Simulation summary

We ran r²SCAN on HgGaBr4 [P-1] and found that its calculated E_gap is 2.78 eV. When SrGeCl6 [Fm-3m] is calculated with r²SCAN (remark: doubtful), the hole effective mass (harmonic mean over directions) is 2.233 mₑ. When Ti3InO [Cmmm] is calculated with r²SCAN, the density of states within about 0.2 eV of the Fermi energy is 0.672 states/eV per atom. We ran r²SCAN on SrNb2Cu2 [I4/mmm] and found that its mass density is 6.644 g/cm3, its unit cell dimension a is 3.931 Å, its c-axis lattice parameter is 12.96 Å and its avg. NN distance at the Cu site (5 neighbors) is 2.720 Å. When Sr2CaZn [P4mm] is calculated with r²SCAN, the ρλ perpendicular to the c-axis is 22.50 10⁻¹⁶ Ω m² and the bulk resistivity × MFP, c direction is 20.47 10⁻¹⁶ Ω m². When Sc2TlO4F [C2/m] is calculated with LDA (remark: doubtful: it includes the strain energy of another functional's geometry), the E_form is -2.92 eV atom⁻¹. When stannite Cu2ZnSiTe4 [I-42m] (at 6 GPa) is calculated with DD-RSH-CAM, the calculated minimum direct energy gap is 1.506 eV. Experiment gives Cu2ZnSiTe4 (tetragonal, I-42m) at ambient pressure a band gap of 1.47 eV. When B3 magnesium telluride (-2.4% strain applied along the [001] axis) is calculated with PET-OMat-S+D3(BJ) (machine-learned potential), the strain energy E_s is 0.579 meV atom⁻¹ and the uniaxial stress (tension positive) is -0.281 GPa.